Simulation summary

[MoO2F(OH)3]3- in aqueous media, spin-1/2, in a distorted octahedral environment by B3LYP-D4/C-PCM with no outer waters -> bond length from Mo to F 2.175 Å, shortest bond length from Mo to oxo 1.761 Å, longest bond length from Mo to oxo 1.811 Å, shortest bond length from Mo to hydroxide 2.087 Å, longest bond length from Mo to hydroxide 2.172 Å
aqueous [MoOF(OH)2(H2O)2] complex, spin-1/2, in a distorted octahedral environment by B3LYP-D4/C-PCM with no outer waters -> bond length from Mo to F 1.970 Å, bond length from Mo to oxo 1.686 Å, shortest bond length from Mo to hydroxide 1.930 Å, longest bond length from Mo to hydroxide 1.943 Å, shortest bond length from Mo to water 2.208 Å, longest bond length from Mo to water 2.416 Å